Calculated properties

HfTi2Si3C6 (P31m), neutral Ti vacancy, 36-atom cell; r2SCAN; average outward displacement of the defect's nearest neighbors -0.008 Å; displacement d_max of the most displaced host atom 0.240 Å
TiBaO3 (Pm), neutral missing oxygen atom (next to 2 Ti), 30-atom supercell; PBEsol; average outward displacement of the defect's nearest neighbors 0.104 Å; displacement d_max of the most displaced host atom 0.116 Å
TiSiC2 (P3m1), neutral C vacancy (site 6 of 8), 48-atom cell; PBE; average outward displacement of the defect's nearest neighbors -0.033 Å; displacement d_max of the most displaced host atom 0.078 Å
WZ AlAs, neutral missing arsenic atom, 36-atom supercell; PBE; average outward displacement of the defect's nearest neighbors -0.248 Å; displacement d_max of the most displaced host atom 0.367 Å
Al3In2As5 (Cm), neutral missing indium atom, 30-atom supercell; PBEsol; average outward displacement of the defect's nearest neighbors -0.378 Å; displacement d_max of the most displaced host atom 0.487 Å
D023 Al3Zr (I4/mmm), neutral missing aluminum atom (site 3 of 3), 32-atom supercell; PBEsol; average outward displacement of the defect's nearest neighbors -0.016 Å; displacement d_max of the most displaced host atom 0.058 Å
BiMg2Li2As (Pmm2), neutral missing magnesium atom (3-fold site), 36-atom supercell; PBEsol; average outward displacement of the defect's nearest neighbors 0.113 Å; displacement d_max of the most displaced host atom 0.201 Å
GaAl2PAs2 (P3m1), neutral As-on-Al antisite (next to 3 As and 1 P), 24-atom cell; PBEsol; average outward displacement of the defect's nearest neighbors 0.108 Å; displacement d_max of the most displaced host atom 0.125 Å
GaAl5Sb6 (Cm), neutral Sb vacancy (site 2 of 6), 36-atom cell; PBEsol; average outward displacement of the defect's nearest neighbors -0.435 Å; displacement d_max of the most displaced host atom 0.872 Å
Al4CuRu (P4/mmm), neutral antisite ruthenium on the copper sublattice, 24-atom supercell; PBE; average outward displacement of the defect's nearest neighbors -0.003 Å; displacement d_max of the most displaced host atom 0.115 Å
CdCaSi2O6 (C2/c), neutral antisite cadmium on the calcium sublattice, 40-atom supercell; r2SCAN; average outward displacement of the defect's nearest neighbors -0.031 Å; displacement d_max of the most displaced host atom 0.141 Å
WMoTe4 (Pmma), neutral Mo vacancy, 24-atom cell; rev-vdW-DF2; average outward displacement of the defect's nearest neighbors -0.085 Å; displacement d_max of the most displaced host atom 0.208 Å